Calculations on the reaction O-AlCl2* + H → O-AlCl* + HCl (ligand's removal by a hydrogen atom; following O-H* + AlCl3 → O-AlCl2* + HCl; the grafted Al is bonded to one O and one OH of the surface) on hydroxylated α-cristobalite SiO₂(101) with 4.9 single silanols per nm² (1.63 nm² cell) with r2SCAN+rVV10 (remark: not checked against measurements) yield an activation barrier (from the adsorbed state) of 0.98 eV, a transition-state energy (relative to the separated reactants) of 0.88 eV, a reverse barrier (from the adsorbed products) of 0.36 eV and an overall barrier (largest rise from any state to a later one, desorption included) of 1.02 eV.
Calculations on the reaction Si-H* + MoO2Cl2 → Si-MoO2Cl* + HCl (ligand exchange on a hydrogen-ended surface) on Si(111) with each top-layer Si atom bearing one H (1.15 nm² cell) with HSE06-D3(BJ)//r2SCAN+rVV10 (remark: not checked against measurements) yield an activation barrier (from the adsorbed state) of 1.39 eV, a transition-state energy (relative to the separated reactants) of 0.90 eV, a reverse barrier (from the adsorbed products) of 0.87 eV and an overall barrier (largest rise from any state to a later one, desorption included) of 1.39 eV.